(100)-oriented Al2Mg surface [No. 63], t_film = 4.2 Å; DFT (PBE); computed band gap: 0.00 eV
(001)-oriented Nb2ZrCN2 surface [No. 139], t_film = 6.7 Å; DFT (PBEsol); computed band gap: 0.00 eV
half-Heusler CoTiSb; DFT (PBE); computed band gap: 1.05 eV
hexagonal Pd2Ge; DFT (PBEsol); computed band gap: 0.00 eV